the gas-phase reaction SeMe(tBu) → SeMe + tBu by CCSD(T)//PBE0-D3(BJ) => bond dissociation enthalpy at 298 K 252.9 kJ/mol
the reaction CH3C(C)CH* → CH3CC* + CH* on Si-terminated Mo3Si(110) by r2SCAN+rVV10//rev-vdW-DF2 (remark: the same calculation in rev-vdW-DF2 missed its lab check) => activation barrier from the adsorbed reactant 1.71 eV
gaseous TiCl4(PMe3), name: tetrachloro(trimethylphosphine)titanium by ωB97X-D3(BJ) => Ti-Cl distance (center to ligand) 2.217 Å, Ti-P distance 2.555 Å, smallest Cl-Ti-Cl angle 98 degrees, largest Cl-Ti-Cl angle 118 degrees, smallest Cl-Ti-P angle 81 degrees, largest Cl-Ti-P angle 179 degrees
amorphous HfO2 with 6.7 OH per nm², reaction [C6H6N]* + Hf(MeCp)2Me(OMe) → Me* + [C6H6N]Hf(MeCp)2(OMe) (Hf(MeCp)2Me(OMe) = methoxo(methyl)bis(methylcyclopentadienyl)hafnium) at a full inhibitor layer of aniline (bound by aniline + OH* → C6H6N* + H2O; 4.2 per nm²), 1.19 nm² cell, gas at 10 Pa by transition-state theory on HSE06-D3(BJ)//r2SCAN+rVV10 (remark: not checked against measurements; one patch of a glass that a learned potential made; with estimated vibrations) => Arrhenius activation energy of desorption of the gaseous product (250 °C) 1.00 eV, log10 of the rate constant of desorption of the gaseous product in s⁻¹ (250 °C) 10.8
RhAl(001)/PbTiO3(001)/RhAl(001) capacitor (P4mm film, Rh-terminated electrodes) under short-circuit boundary conditions, 17 cation planes thick, ending in TiO2, CsCl-type RhAl strained to fit the film, abrupt single-domain model by r2SCAN+rVV10 (remark: not checked against measurements; the electrode is strained by up to 7.8%) => out-of-plane strain in the film's middle (relative to the bulk at the same in-plane lattice) -2.0 %
non-crystalline In–Ga–Zn oxide with [In]:[Ga]:[Zn] = 3:1:1, O atom (bonded to 1 In, 1 Ga and 1 Zn; 3.24 Å from the defect) at an O vacancy holding one H (charge -1; as H on metal; the missing O was bonded to 2 In and 1 Zn; nearest metals Ga at 1.1 Å, Zn at 1.8 Å, Zn at 2.0 Å, In at 3.3 Å and Zn at 3.4 Å) by LAK on r2SCAN geometries (remark: such values missed their lab check; a learned potential made the glass; it may ionize in a larger cell; metals trap two of the electrons, and in HSE06 such forms are almost never as stable as charge +1) => quadrupole coupling C_Q of ¹⁷O 4.48 MHz
reaction Ru(dmbd)* + O* → Ru* + CH3C(CH2)C(CH2)(CH3)O* on Ru(10-11), dmbd: 2,3-dimethylbutadiene by harmonic transition-state theory on RPBE//rev-vdW-DF2 (remark: the saddle is only one stage's, and another may be higher; DFT didn't follow the whole path) => log10 of the forward rate constant in s⁻¹ (200 °C, per site at unit coverages) -18.2, log10 of the forward rate constant in s⁻¹ (300 °C, per site at unit coverages) -13.0, log10 of the forward rate constant in s⁻¹ (400 °C, per site at unit coverages) -9.3, log10 of the backward rate constant in s⁻¹ (300 °C, per site at unit coverages) -2.4
an isolated pair of neutral Na and Mn atoms, lowest electronic state found, the interaction energy over the bare nuclei's repulsion by scalar-relativistic r2SCAN (remark: not checked against measurements) => screening function (1.6 Å apart) 0.00218, screening function (1.8 Å apart) 0.00130, screening function (2 Å apart) 0.000768, screening function (2.2 Å apart) 0.000432, screening function (2.4 Å apart) 0.000230, screening function (2.6 Å apart) 2.67e-05
elementary step CH2CCHC(CH2)O* + O* → CH2C(O)CHCCH* + OH* on Mo(110) by harmonic transition-state theory on rev-vdW-DF2 (remark: this method missed its lab check on barriers) => log10 of the backward rate constant in s⁻¹ (300 °C, per site at unit coverages) 6.7
gas-phase dissociation SnCl2(OiPr) → SnCl(OiPr) + Cl by PBE0-D3(BJ)//ωB97X-D3(BJ) (remark: not checked against measurements) => bond dissociation energy at 0 K 1.90 eV
alpha-quartz silicon dioxide in No. 154, C-Cu pair (C_Si–Cu_i), charge +2, C1 symmetry, atom: the defect's C, with 3 O as neighbours by r2SCAN meta-GGA => single-atom (Einstein) wavenumber (stiffest axis, with all other atoms held) 1318 cm-1, single-atom (Einstein) wavenumber (middle axis, with all other atoms held) 1241 cm-1, single-atom (Einstein) wavenumber (softest axis, with all other atoms held) 653 cm-1
interstitial F in amorphous In-Ga-Zn oxide (In:Ga:Zn = 1:3:6), at a site where it rests at charge -1 as a fluoride ion, with F bonded to In at 2.13 Å, In at 2.21 Å, Fermi level at the conduction band minimum, against ½F2 by HSE06 hybrid DFT (remark: a learned potential made the glass; not checked against measurements; one site in one model) => formation energy (charge -1) -4.24 eV
amorphous InGaZnO4, O atom (neighbours Ga at 1.81 Å (which has 4 O), Ga at 1.82 Å (4 O), Zn at 1.96 Å (4 O)), defect-free, quenched sample 3 by HSE06 ΔSCF on r2SCAN geometries (remark: not checked against measurements; a learned potential made the glass) => core-level O 1s binding-energy shift (relative to its element's mean in the defect-free film) 0.29 eV
SiCl2I(ads) → SiClI(ads) + Cl(ads) on Ni-terminated δ-Ni2Si(100) (axes b < a < c) by RPBE//rev-vdW-DF2 (remark: a bond is so stretched that an adsorbate may be little more than its pieces) => activation barrier from the adsorbed reactant 0.27 eV
Cl-loss channel forming CaCl⁻ in DEA to gaseous CaCl2 by CCSD(T)//ωB97X-D3(BJ) (remark: not checked against measurements) => thermochemical threshold energy at 0 K 3.68 eV
hydrogenated amorphous silicon carbonitride (SiCN:H) with 39% H (modelled as Si36N22C28H54), reaction Si-H + HCl → Si-Cl + H2 of one molecule with one Si-H bond, at one 1.49 Å bond picked as typical, with the attacked Si bonded to 1 H, 2 N and 1 C, and the leaving H to 1 Si by PBE0-D3(BJ) on r2SCAN+rVV10 geometries (remark: not checked against measurements; the glass is a bond-switching model) => energy of the molecule beside the bond before it reacts (relative to the free gas and the empty glass) -0.34 eV
gaseous NiI2⁺, doublet, rearranged, cation of: nickel diiodide by ωB97X-D3(BJ) (remark: the ion may have a lower form) => harmonic wavenumber (mode 1 of 3 in ascending order) 124 cm-1, harmonic wavenumber (mode 2 of 3 in ascending order) 180 cm-1, harmonic wavenumber (mode 3 of 3 in ascending order) 249 cm-1
Si(111), with one CH3 on each top Si atom, etch step (*Si)3Si(CH3) + H2O(g) → (*Si)3Si(OH) + CH4(g) (H2O replacing CH3), 1.15 nm² cell by r2SCAN+rVV10 (remark: not checked against measurements) => adsorption energy before reaction (negative if bound) -0.12 eV, reaction energy (from the separated reactants to the separated products) -0.95 eV, reaction energy (from the separated reactants to the adsorbed products, before desorption) -1.07 eV, desorption energy of the gaseous product 0.13 eV
reaction RhCp(CO)2(g) + 23/12 O2(g) → Rh(s) + 2/3 CpH(g) + 5/3 CO2(g) + 2 CO(g) + 1/2 H2O(g) by rev-vdW-DF2 (remark: this method missed its lab check, putting depositions too far uphill) => electronic reaction energy -6.64 eV, reaction free energy with each gas at 1 bar (200 °C) -7.93 eV, reaction free energy with each gas at 1 bar (300 °C) -8.19 eV, reaction free energy with each gas at 1 bar (400 °C) -8.44 eV
bulk SnO2 (P42/mnm) in which Nb substitutes for 6.25 mol% of the Sn (dopant density 1.7×10²¹ cm⁻³), periodic array of neutral dopants, at the undoped r2SCAN lattice, no spin-orbit coupling by TASK on r2SCAN geometries (remark: the same calculation in HSE06 missed its lab check; dopant states pin the Fermi level, so the carrier count is an estimate) => Fermi level above the valence band edge 3.153 eV, rise of the absorption edge 0.538 eV
perovskite CaTiO3 with 3 Hf for Ti in 8 formula units, one quasi-random cell, stress-free, space group P1, pseudocubic axes a ≤ b ≤ c, single domain at 0 K and fixed strain by GGA-PBEsol (remark: the same calculation in r2SCAN+rVV10 missed its lab check; the cell is polar, so this may be a frozen ferroelectric's response; r2SCAN+rVV10 overestimates undoped CaTiO3's permittivity) => mean static permittivity 64.3, static permittivity along a 74.5, static permittivity along b 44.6, static permittivity along c 73.9
elementary step TaCl5* + * → TaCl4* + Cl* on TaSi2(10-12) with Si termination by rev-vdW-DF2 (remark: this method puts whole depositions too far uphill) => reaction energy (each species adsorbed separately) -0.42 eV
gaseous GeMe3(OMe), name: methoxytrimethylgermane by binary-encounter-Bethe (BEB) theory on Hartree-Fock orbitals with an ωB97M-V threshold (remark: not checked against measurements) => peak total electron-impact ionization cross section 16.2 Å², electron energy at the peak of the ionization cross section 76 eV
isolated system of one neutral chlorine atom and one neutral calcium atom, lowest electronic state found, positive if the Ca end is positive by scalar-relativistic r2SCAN => dipole moment (0.15 Å apart) -0.48 D, dipole moment (0.2 Å apart) -1.66 D, dipole moment (0.25 Å apart) 0.28 D, dipole moment (0.3 Å apart) 0.17 D, dipole moment (0.35 Å apart) -0.92 D, dipole moment (0.4 Å apart) 5.19 D
a-InGaO (In:Ga = 1:1), O atom (bonded to 2 In and 1 Ga; to 1 In and 2 Ga without the defect; 2.09 Å from the defect) at interstitial H (charge -1; as a hydroxyl; nearest metals Ga at 2.4 Å, In at 2.6 Å, In at 2.7 Å, Ga at 2.8 Å and Ga at 2.9 Å) by r2SCAN meta-GGA (remark: not checked against measurements; a learned potential made the glass; the structure isn't a minimum in HSE06; metals trap two of the electrons, and in HSE06 such forms are almost never as stable as charge +1; includes a lasting rearrangement of the glass; without the cell's charged background, about 0.2 eV higher per unit of positive charge; with the core hole its sign may differ) => initial-state O 1s binding-energy shift (relative to its element's mean in the defect-free film) -0.02 eV, initial-state O 1s binding-energy shift (relative to the same atom without the defect) -0.51 eV
product complex for the gas-phase ligand-exchange reaction WO2Cl2 + Al(CH3)3 → WO2(CH3)Cl + Al(CH3)2Cl, singlet by PW6B95-D3(BJ)//ωB97X-D3(BJ) (remark: not checked against measurements) => enthalpy at 298 K relative to the separated reactants -163.5 kJ/mol
Cu2O(100) surface bearing 5.6 bridging OH groups per nm², representing the native oxide of copper, reaction [C4H9O3P]H* + Ru(EtCp)2 → [C4H9O3P]Ru(EtCp)* + EtCpH (Ru(EtCp)2 = bis(ethylcyclopentadienyl)ruthenium) at a full inhibitor layer of butylphosphonic acid (bound by BuPO3H2 + OH* → PC4H10O3* + H2O; 5.6 per nm²), less one molecule per cell,, 1.43 nm² cell by r2SCAN+rVV10 (remark: not checked against measurements; from a constrained structure, not a true saddle; the reference layer relaxed to a lower form) => transition-state energy (relative to the separated reactants) 4.43 eV, activation barrier (from the adsorbed state) 5.17 eV
the aqueous equilibrium [Ru(C2H3N3)(H2O)5]³⁺ + C2H3N3 ⇌ [Ru(C2H3N3)2(H2O)4]³⁺ + H2O, ligand, in any protonation state: 1,2,4-triazole by PBE0-D3(BJ)/SMD//B3LYP-D4 with 12 explicit outer waters (remark: the same calculation in ωB97M-V/SMD missed its lab check; the method's mean absolute error on like measurements is 2.2 log units) => log10 of the binding constant at 25 °C 6.6
clean C54-TiSi2(001), reaction Hf(NEtMe)4 → Hf(NEtMe)3* + NEtMe* (with further changes of bonds; Hf(NEtMe)4 = tetrakis(ethylmethylamido)hafnium), 1.57 nm² cell by RPBE//r2SCAN+rVV10 (remark: not checked against measurements; its electronic state is in doubt; other bonds change too; the slab has a lower form) => reaction energy (from the separated reactants to the adsorbed products) 0.29 eV
gaseous MoCpH(CO)2, name: dicarbonyl(cyclopentadienyl)hydridomolybdenum by ωB97M-V//ωB97X-D3(BJ) (remark: a ground state's spin is unsure) => ground-state spin multiplicity 1
dissociative electron ionisation of an isolated HfCl3(OH) molecule into HfCl2(OH)⁺, atomic chlorine and 2 outgoing electrons by PBE0-D3(BJ)//ωB97X-D3(BJ) (remark: not checked against measurements) => thermochemical threshold energy at 0 K 12.55 eV
non-crystalline In–Ga–Zn oxide with [In]:[Ga]:[Zn] = 4:1:1, In atom (bonded to 5 O; 3.47 Å from the defect) at interstitial H (charge +1; as a hydroxyl; nearest metals Ga at 2.4 Å, In at 2.6 Å, In at 2.6 Å, In at 2.9 Å and Ga at 3.2 Å) by HSE06 on r2SCAN geometries (remark: such values missed their lab check, which had only other elements; a learned potential made the glass) => quadrupole coupling C_Q of ¹¹⁵In 55 MHz